Task: estimate the SevenNet-0 (machine-learned potential) result for a neutral N vacancy defect in delta-HfN (32-atom cell, Hf-rich).
Answer: defect formation energy -0.71 eV